Calculated properties

CsNaTcF₆ in P3̄1c, trigonal
functional: r²SCAN
EFG V_zz (Cs): -8.22 ×10²¹ V/m²
Cs-site field-gradient asymmetry parameter: 0.00
Cs quadrupolar coupling magnitude: 0.682 MHz
Cs NQR frequency ν_NQR (highest line): 0.146 MHz
EFG V_zz (Na): 0.66 ×10²¹ V/m²
Na-site field-gradient asymmetry parameter: 0.00

UNi₂As₂ in P4/nmm, tetragonal
functional: r²SCAN
worst-axis ρ_0λ: 35.9 ×10⁻¹⁶ Ω m²

Fr₃(B₁₂H₁₂)I in R3̄m, rhombohedral
functional: r²SCAN
m_e*: 0.40 m_e

TiPt4Al3 in Pmma
functional: r²SCAN
⟨ε_2^inter⟩ (800–2500 nm): 43